compound; space group; system; method; remark; result
W₂OsB₂; Pnnm; geometry optimized at the r²SCAN level, axis convention c < a < b; HSE; -; ballistic conductance per area (across the (111) plane) 0.578 ×10¹⁵ S/m²
rock-salt ScSb; Fm-3m; r2SCAN structure; LAK; without dispersion, so weakly bound layers or chains may lie too far apart; "ballistic conductance per area (across the (001) plane) 0.154 ×10¹⁵ S/m²; ballistic conductance per area (across the (110) plane) 0.158 ×10¹⁵ S/m²; ballistic conductance per area (across the (111) plane) 0.161 ×10¹⁵ S/m²"
MgCu₄In; F-43m; -; HSE; not checked against measurements; "ballistic conductance per area (across the (001) plane) 0.923 ×10¹⁵ S/m²; ballistic conductance per area (across the (110) plane) 0.964 ×10¹⁵ S/m²; ballistic conductance per area (across the (111) plane) 0.930 ×10¹⁵ S/m²; ballistic conductance per area (mean over all planes) 0.945 ×10¹⁵ S/m²"
L12 TaRh₃; -; -; TASK; not checked against measurements; "ballistic conductance per area (across the (001) plane) 0.799 ×10¹⁵ S/m²; ballistic conductance per area (across the (110) plane) 0.773 ×10¹⁵ S/m²; ballistic conductance per area (across the (111) plane) 0.786 ×10¹⁵ S/m²; ballistic conductance per area (mean over all planes) 0.787 ×10¹⁵ S/m²"
RhSn2; Cmce; r2SCAN structure, axes b < c < a; LAK; -; "ballistic conductance per area (across the (001) plane) 0.414 ×10¹⁵ S/m²; ballistic conductance per area (across the (100) plane) 0.147 ×10¹⁵ S/m²; ballistic conductance per area (across the (010) plane) 0.412 ×10¹⁵ S/m²; ballistic conductance per area (across the (110) plane) 0.375 ×10¹⁵ S/m²; ballistic conductance per area (across the (101) plane) 0.377 ×10¹⁵ S/m²; ballistic conductance per area (across the (011) plane) 0.381 ×10¹⁵ S/m²"
LaNiGa₂; Cmmm; r²SCAN meta-GGA geometry, axes labelled b, c, a from longest to shortest; HSE; -; "ballistic conductance per area (across the (001) plane) 0.691 ×10¹⁵ S/m²; ballistic conductance per area (across the (100) plane) 0.625 ×10¹⁵ S/m²; ballistic conductance per area (across the (010) plane) 0.235 ×10¹⁵ S/m²; ballistic conductance per area (across the (110) plane) 0.612 ×10¹⁵ S/m²; ballistic conductance per area (across the (101) plane) 0.682 ×10¹⁵ S/m²; ballistic conductance per area (across the (011) plane) 0.676 ×10¹⁵ S/m²"
B2 LuIr; -; geometry optimized at the r²SCAN level; r²SCAN; -; "ballistic conductance per area (across the (001) plane) 0.334 ×10¹⁵ S/m²; ballistic conductance per area (across the (110) plane) 0.385 ×10¹⁵ S/m²; ballistic conductance per area (across the (111) plane) 0.411 ×10¹⁵ S/m²"
YNiIn₂; Cmcm; r²SCAN meta-GGA geometry, axes labelled b, c, a from longest to shortest; HSE; -; ballistic conductance per area (across the (111) plane) 0.433 ×10¹⁵ S/m²
LuCuSn; P63mc; r2SCAN structure; LAK; -; "ballistic conductance per area (across the (0001) plane) 0.0857 ×10¹⁵ S/m²; ballistic conductance per area (across the (10-10) plane) 0.145 ×10¹⁵ S/m²; ballistic conductance per area (across the (11-20) plane) 0.149 ×10¹⁵ S/m²; ballistic conductance per area (across the (10-11) plane) 0.136 ×10¹⁵ S/m²"
LuNi₂Si₂; I4/mmm; -; GGA-PBEsol; not checked against measurements; "ballistic conductance per area (across the (001) plane) 0.905 ×10¹⁵ S/m²; ballistic conductance per area (across the (100) plane) 0.714 ×10¹⁵ S/m²; ballistic conductance per area (across the (110) plane) 0.680 ×10¹⁵ S/m²; ballistic conductance per area (across the (101) plane) 0.759 ×10¹⁵ S/m²; ballistic conductance per area (across the (111) plane) 0.710 ×10¹⁵ S/m²; ballistic conductance per area (mean over all planes) 0.789 ×10¹⁵ S/m²"
CsCl-type MgRh; Pm-3m; -; r2SCAN + SOC; not checked against measurements; "ballistic conductance per area (across the (001) plane) 0.954 ×10¹⁵ S/m²; ballistic conductance per area (across the (110) plane) 0.960 ×10¹⁵ S/m²; ballistic conductance per area (across the (111) plane) 0.993 ×10¹⁵ S/m²; ballistic conductance per area (mean over all planes) 0.965 ×10¹⁵ S/m²"
L12 YPd₃; Pm-3m; geometry optimized at the r²SCAN level; r2SCAN + SOC; -; "ballistic conductance per area (across the (001) plane) 0.419 ×10¹⁵ S/m²; ballistic conductance per area (across the (110) plane) 0.450 ×10¹⁵ S/m²; ballistic conductance per area (across the (111) plane) 0.478 ×10¹⁵ S/m²"
Li2PtIn; F-43m; -; r²SCAN; not checked against measurements; "ballistic conductance per area (across the (001) plane) 0.819 ×10¹⁵ S/m²; ballistic conductance per area (across the (110) plane) 0.779 ×10¹⁵ S/m²; ballistic conductance per area (across the (111) plane) 0.785 ×10¹⁵ S/m²; ballistic conductance per area (mean over all planes) 0.793 ×10¹⁵ S/m²"
Hf₆PtAl₂; P-62m; geometry optimized at the r²SCAN level; r2SCAN + SOC; -; "ballistic conductance per area (across the (0001) plane) 0.890 ×10¹⁵ S/m²; ballistic conductance per area (across the (10-10) plane) 0.223 ×10¹⁵ S/m²; ballistic conductance per area (across the (11-20) plane) 0.224 ×10¹⁵ S/m²; ballistic conductance per area (across the (10-11) plane) 0.812 ×10¹⁵ S/m²"
LiZrSe₂; P-3m1; geometry optimized at the r²SCAN level; LAK; the lattice has imaginary phonons at 295 K in one or more functionals; "ballistic conductance per area (across the (0001) plane) 0.179 ×10¹⁵ S/m²; ballistic conductance per area (across the (10-10) plane) 0.521 ×10¹⁵ S/m²; ballistic conductance per area (across the (11-20) plane) 0.520 ×10¹⁵ S/m²; ballistic conductance per area (across the (10-11) plane) 0.468 ×10¹⁵ S/m²"
Ba₃Ge₅; Cmcm; at the r2SCAN equilibrium geometry, lattice constants ordered b < a < c; HSE; -; ballistic conductance per area (across the (111) plane) 0.209 ×10¹⁵ S/m²
Lu₂Pt; Pnma; at the r2SCAN equilibrium geometry, lattice constants ordered b < a < c; r2SCAN + SOC; -; "ballistic conductance per area (across the (001) plane) 0.252 ×10¹⁵ S/m²; ballistic conductance per area (across the (100) plane) 0.205 ×10¹⁵ S/m²; ballistic conductance per area (across the (010) plane) 0.378 ×10¹⁵ S/m²; ballistic conductance per area (across the (110) plane) 0.337 ×10¹⁵ S/m²; ballistic conductance per area (across the (101) plane) 0.217 ×10¹⁵ S/m²; ballistic conductance per area (across the (011) plane) 0.350 ×10¹⁵ S/m²"
Ni₂TaAl; Fm-3m; -; r²SCAN; "not checked against measurements; the lattice has imaginary phonons at 295 K in one or more functionals"; "ballistic conductance per area (across the (001) plane) 0.586 ×10¹⁵ S/m²; ballistic conductance per area (across the (110) plane) 0.621 ×10¹⁵ S/m²; ballistic conductance per area (across the (111) plane) 0.653 ×10¹⁵ S/m²; ballistic conductance per area (mean over all planes) 0.624 ×10¹⁵ S/m²"
LaAu; Pnma; r2SCAN structure, axes b < c < a; LAK; -; "ballistic conductance per area (across the (001) plane) 0.326 ×10¹⁵ S/m²; ballistic conductance per area (across the (100) plane) 0.299 ×10¹⁵ S/m²; ballistic conductance per area (across the (010) plane) 0.282 ×10¹⁵ S/m²; ballistic conductance per area (across the (110) plane) 0.294 ×10¹⁵ S/m²; ballistic conductance per area (across the (101) plane) 0.335 ×10¹⁵ S/m²; ballistic conductance per area (across the (011) plane) 0.300 ×10¹⁵ S/m²"
Zr₃Al₂; P4₂/mnm; geometry optimized at the r²SCAN level; LAK; -; "ballistic conductance per area (across the (001) plane) 0.560 ×10¹⁵ S/m²; ballistic conductance per area (across the (100) plane) 0.360 ×10¹⁵ S/m²; ballistic conductance per area (across the (110) plane) 0.344 ×10¹⁵ S/m²; ballistic conductance per area (across the (101) plane) 0.502 ×10¹⁵ S/m²; ballistic conductance per area (across the (111) plane) 0.463 ×10¹⁵ S/m²"
LaRhZn; Pnma; at the r2SCAN equilibrium geometry, lattice constants ordered b < a < c; HSE; -; "ballistic conductance per area (across the (001) plane) 0.243 ×10¹⁵ S/m²; ballistic conductance per area (across the (100) plane) 0.275 ×10¹⁵ S/m²; ballistic conductance per area (across the (010) plane) 0.396 ×10¹⁵ S/m²; ballistic conductance per area (across the (110) plane) 0.376 ×10¹⁵ S/m²; ballistic conductance per area (across the (101) plane) 0.275 ×10¹⁵ S/m²; ballistic conductance per area (across the (011) plane) 0.392 ×10¹⁵ S/m²"
α-Ti₃SiC₂; -; geometry optimized at the r²SCAN level; r²SCAN; -; "ballistic conductance per area (across the (0001) plane) 0.473 ×10¹⁵ S/m²; ballistic conductance per area (across the (10-10) plane) 0.468 ×10¹⁵ S/m²; ballistic conductance per area (across the (11-20) plane) 0.471 ×10¹⁵ S/m²; ballistic conductance per area (across the (10-11) plane) 0.479 ×10¹⁵ S/m²"
Re₃B; Cmcm; r²SCAN meta-GGA geometry, axes labelled b, c, a from longest to shortest; r²SCAN; -; ballistic conductance per area (across the (111) plane) 0.913 ×10¹⁵ S/m²
La₃GaBr₃; Pm-3m; geometry optimized at the r²SCAN level; HSE; without dispersion, so weakly bound layers or chains may lie too far apart; "ballistic conductance per area (across the (001) plane) 0.153 ×10¹⁵ S/m²; ballistic conductance per area (across the (110) plane) 0.153 ×10¹⁵ S/m²; ballistic conductance per area (across the (111) plane) 0.153 ×10¹⁵ S/m²"
Mo₃CoB₃; Cmcm; r2SCAN-optimized geometry with lattice parameters a < b < c; GGA-PBEsol; -; ballistic conductance per area (across the (111) plane) 0.498 ×10¹⁵ S/m²
Li₂AuIn; F-43m; -; HSE; not checked against measurements; "ballistic conductance per area (across the (001) plane) 0.778 ×10¹⁵ S/m²; ballistic conductance per area (across the (110) plane) 0.756 ×10¹⁵ S/m²; ballistic conductance per area (across the (111) plane) 0.774 ×10¹⁵ S/m²; ballistic conductance per area (mean over all planes) 0.768 ×10¹⁵ S/m²"
YIrSn; Pnma; r2SCAN structure, axes b < a < c; r2SCAN + SOC; -; "ballistic conductance per area (across the (001) plane) 0.221 ×10¹⁵ S/m²; ballistic conductance per area (across the (100) plane) 0.453 ×10¹⁵ S/m²; ballistic conductance per area (across the (010) plane) 0.418 ×10¹⁵ S/m²; ballistic conductance per area (across the (110) plane) 0.450 ×10¹⁵ S/m²; ballistic conductance per area (across the (101) plane) 0.400 ×10¹⁵ S/m²; ballistic conductance per area (across the (011) plane) 0.380 ×10¹⁵ S/m²"
Heusler ScCu2In; Fm-3m; -; HSE; not checked against measurements; "ballistic conductance per area (across the (001) plane) 0.482 ×10¹⁵ S/m²; ballistic conductance per area (across the (110) plane) 0.495 ×10¹⁵ S/m²; ballistic conductance per area (across the (111) plane) 0.528 ×10¹⁵ S/m²; ballistic conductance per area (mean over all planes) 0.504 ×10¹⁵ S/m²"
SrCu₂Ga; R-3m; geometry optimized at the r²SCAN level; r2SCAN + SOC; -; "ballistic conductance per area (across the (0001) plane) 0.234 ×10¹⁵ S/m²; ballistic conductance per area (across the (10-10) plane) 0.738 ×10¹⁵ S/m²; ballistic conductance per area (across the (11-20) plane) 0.725 ×10¹⁵ S/m²; ballistic conductance per area (across the (10-11) plane) 0.721 ×10¹⁵ S/m²"
L12 TiIr₃; Pm-3m; geometry optimized at the r²SCAN level; LAK; -; "ballistic conductance per area (across the (001) plane) 0.916 ×10¹⁵ S/m²; ballistic conductance per area (across the (110) plane) 0.870 ×10¹⁵ S/m²; ballistic conductance per area (across the (111) plane) 0.886 ×10¹⁵ S/m²"
YRhB₄; Pbam; geometry optimized at the r²SCAN level, axis convention c < a < b; HSE; -; ballistic conductance per area (across the (111) plane) 0.235 ×10¹⁵ S/m²
α-ZrSi; -; r²SCAN geometry, b < c < a setting; HSE; -; "ballistic conductance per area (across the (001) plane) 0.216 ×10¹⁵ S/m²; ballistic conductance per area (across the (100) plane) 0.226 ×10¹⁵ S/m²; ballistic conductance per area (across the (010) plane) 0.235 ×10¹⁵ S/m²; ballistic conductance per area (across the (110) plane) 0.230 ×10¹⁵ S/m²; ballistic conductance per area (across the (101) plane) 0.226 ×10¹⁵ S/m²; ballistic conductance per area (across the (011) plane) 0.234 ×10¹⁵ S/m²"